Calculations on Pt<sub>5</sub>InP (#123) with WC yield a calculated band gap E<sub>g</sub> of 0.00 eV.
With WC, we obtain for TlInCl<sub>3</sub> (#146) a calculated band gap E<sub>g</sub> of 1.81 eV.